First-principles data

NiSO4 (space group Cmcm) | r²SCAN (remark: not the ground state) | maximum spin magnetic moment on a single atom 1.731 μB [measured: ordered moment 2.1 μB (orthorhombic, for Ni, 4.2 K)]
Rb2CoS2 (space group Ibam) | LDA (remark: not the ground state) | maximum spin magnetic moment on a single atom 2.263 μB